RPBE on r2SCAN geometries run on platinum in Fm-3m, cubic, substitutional Re solute on the Pt site at a coherent (111) twin boundary (remark: not checked against measurements; the reference site may not be converged) finished: E_seg at the site nearest the fault plane, negative for binding = -0.059 eV